| Crystal | System | Method | Remark | Result |
|---|---|---|---|---|
| free-standing Hf0.5Zr0.5O2 slab (parent phase: monoclinic P21/c, orientation: (010), cation layers: 6) | Hf and Zr on alternating planes, each surface covered with 1 HF per 27 Å² cell | HSE06 on r2SCAN+rVV10 geometries | not checked against measurements; sensitive to the arrangement of H; the k-mesh can miss a band edge | electron affinity (from the bulk band edge, mean of both faces) 3.25 eV |
| free-standing HfO2 slab (parent phase: polar orthorhombic Pca21, orientation: (100), cation layers: 6) | polarization along c, H2O adsorbed on both sides, 2 per side per 25 Å² surface cell | one-shot HSE06 on r2SCAN+rVV10 orbitals and geometries | not checked against measurements; sensitive to the arrangement of H; the k-mesh can miss a band edge | electron affinity (from the bulk band edge, mean of both faces) 0.74 eV |
| free-standing ZrO2 slab (parent phase: polar orthorhombic Pca21, orientation: (010), cation layers: 6) | polar axis along [001], (1×2) surface cell, no adsorbates | HSE06 on r2SCAN+rVV10 geometries | not checked against measurements; the k-mesh can miss a band edge | electron affinity (from the bulk band edge, face with the higher vacuum level) 3.64 eV; electron affinity (from the bulk band edge, face with the lower vacuum level) 2.89 eV |